Computed values

Compound & Space group & Theory & Result \\
\hline
Y(IO3)3 & P21/c & r2SCAN meta-GGA & closest I–O contact distance 1.79 Å; closest Y–O contact distance 2.24 Å \\
Ag$_4$Ca$_2$Ga$_5$ & Immm, no. 71 & r2SCAN meta-GGA & closest Ag–Ga contact distance 2.65 Å; first-neighbor distance r(Ga–Ga) 2.65 Å; closest Ca–Ag contact distance 3.09 Å \\
Rb2AgPBr6 & Fm-3m & r2SCAN+rVV10 & closest P–Br contact distance 2.57 Å; closest Ag–Br contact distance 2.75 Å; closest Rb–Br contact distance 3.76 Å \\
CoLa$_2$Sr & R3m, no. 160 & r2SCAN meta-GGA & closest La–Co contact distance 2.77 Å; first-neighbor distance r(Sr–Sr) 4.12 Å \\
K2SrBe2Cl8 & R-3m & r2SCAN meta-GGA & closest Be–Cl contact distance 1.99 Å; closest K–Cl contact distance 2.97 Å; closest Sr–Cl contact distance 3.07 Å \\
CaO$_9$Sr$_2$Ti$_3$ & P1, no. 1 & r2SCAN meta-GGA & closest Ti–O contact distance 1.87 Å; closest Ca–O contact distance 2.42 Å; closest Sr–O contact distance 2.50 Å \\
AmBiFeMnO$_6$ & P2$_1$, no. 4 & r2SCAN+U & closest Mn–O contact distance 1.90 Å; closest Fe–O contact distance 2.01 Å; closest Bi–O contact distance 2.28 Å; closest Am–O contact distance 2.33 Å \\
SrCuTiSe3 & Cmcm & r2SCAN meta-GGA & closest Cu–Se contact distance 2.40 Å; closest Ti–Se contact distance 2.68 Å; closest Sr–Se contact distance 3.12 Å \\
CoO$_6$Pb$_2$Pu & C2/m, no. 12 & r2SCAN+U & closest Pu–O contact distance 1.92 Å; closest Co–O contact distance 2.08 Å; closest Pb–O contact distance 2.48 Å \\
Cl$_5$H$_8$N & I4$_1$/a, no. 88 & r2SCAN+rVV10 & closest N–H contact distance 1.03 Å; closest H–Cl contact distance 1.35 Å \\
Ca$_2$CsF$_7$Rb$_2$ & I4/mmm, no. 139 & r2SCAN meta-GGA & closest Ca–F contact distance 2.22 Å; closest Rb–F contact distance 2.72 Å; closest Cs–F contact distance 3.16 Å \\
AsSc$_2$Se & Pmmn, no. 59 & r2SCAN meta-GGA & closest Sc–As contact distance 2.66 Å; closest Sc–Se contact distance 2.73 Å \\
Rb4U3O10 & Cmmm & r2SCAN+U & closest U–O contact distance 1.95 Å; closest Rb–O contact distance 2.87 Å \\
AgIrMg$_3$ & Cmcm, no. 63 & r2SCAN meta-GGA & closest Mg–Ir contact distance 2.66 Å; closest Mg–Ag contact distance 2.73 Å \\
FeIr$_5$ & P$\bar{6}$2m, no. 189 & r2SCAN meta-GGA & closest Fe–Ir contact distance 2.69 Å; first-neighbor distance r(Ir–Ir) 2.69 Å \\
GaPd$_2$SnSr & P4/nmm, no. 129 & r2SCAN meta-GGA & closest Pd–Ga contact distance 2.54 Å; closest Pd–Sn contact distance 2.67 Å; closest Sr–Ga contact distance 3.42 Å \\
HfFe6Sn6 & P6/mmm & r2SCAN meta-GGA & first-neighbor distance r(Fe–Fe) 2.68 Å; closest Fe–Sn contact distance 2.70 Å; closest Hf–Sn contact distance 2.92 Å \\
Ba$_4$KO$_{12}$Sb$_3$ & Im$\bar{3}$m, no. 229 & r2SCAN meta-GGA & closest Sb–O contact distance 1.86 Å; closest K–O contact distance 2.35 Å; closest Ba–O contact distance 2.98 Å \\
HfTiP2 & P-3m1 & r2SCAN meta-GGA & closest Ti–P contact distance 2.45 Å; closest Hf–P contact distance 2.55 Å \\
ClSeV & C2/m, no. 12 & r2SCAN+rVV10 & closest V–Se contact distance 2.41 Å; closest V–Cl contact distance 2.51 Å \\
K$_3$O$_7$P$_2$Rb & C222$_1$, no. 20 & r2SCAN meta-GGA & closest P–O contact distance 1.51 Å; closest K–O contact distance 2.61 Å; closest Rb–O contact distance 2.76 Å \\
GaSe$_2$Sn & I4/mcm, no. 140 & r2SCAN+rVV10 & closest Ga–Se contact distance 2.44 Å; closest Sn–Se contact distance 3.03 Å \\
Ca$_4$Mn$_3$O$_{10}$Ti & P1, no. 1 & r2SCAN+U & closest Ti–O contact distance 1.77 Å; closest Mn–O contact distance 1.90 Å; closest Ca–O contact distance 2.29 Å \\
Au$_3$La$_2$Ni & Pmm2, no. 25 & r2SCAN meta-GGA & closest Ni–Au contact distance 2.52 Å; first-neighbor distance r(Au–Au) 2.75 Å; closest La–Ni contact distance 2.92 Å; closest La–Au contact distance 3.05 Å \\
Ta3Mn4Al & P4/mmm & r2SCAN meta-GGA & closest Ta–Mn contact distance 2.63 Å; closest Mn–Al contact distance 2.66 Å \\
Br$_2$HgPb & R$\bar{3}$m, no. 166 & r2SCAN+rVV10 & closest Pb–Br contact distance 3.03 Å; closest Hg–Br contact distance 3.76 Å \\
SrAgAs & I41md & r2SCAN+rVV10 & closest Ag–As contact distance 2.56 Å; closest Sr–As contact distance 3.36 Å \\
ZnIn2Se4 & P3m1 & r2SCAN+rVV10 & closest Zn–Se contact distance 2.41 Å; closest In–Se contact distance 2.56 Å \\
C$_{12}$H$_{16}$NiO$_2$S$_8$ & P$\bar{1}$, no. 2 & r2SCAN+rVV10 & closest H–C contact distance 1.09 Å; first-neighbor distance r(C–C) 1.39 Å; closest C–O contact distance 1.41 Å; closest C–S contact distance 1.70 Å; closest Ni–S contact distance 2.12 Å \\
C$_3$Hf$_2$Ta & Pnma, no. 62 & r2SCAN meta-GGA & closest Ta–C contact distance 2.25 Å; closest Hf–C contact distance 2.28 Å \\
Ti2CrPt & Fm-3m & r2SCAN meta-GGA & closest Ti–Cr contact distance 2.66 Å; closest Ti–Pt contact distance 2.66 Å \\
BaCaGaMg & F$\bar{4}$3m, no. 216 & r2SCAN meta-GGA & closest Ba–Mg contact distance 3.47 Å; closest Ca–Ga contact distance 3.47 Å; closest Ca–Mg contact distance 3.47 Å \\